First-principles data

According to DFT-r2SCAN, the bound O–vacancy pair, with the vacancy on the B site, in niobium diboride (NbB₂) (P6/mmm) (O next to 1 B) (remark: the real crystal is probably full of vacancies, unlike this ideal one) has an O LVM energy (lowest of 3 modes, fixed host) of 31 meV, a ħω_2 of O in the frozen host (ω1 ≤ ω2 ≤ ω3) of 49 meV and a highest vibrational mode energy ħω of O (host atoms fixed) of 93 meV.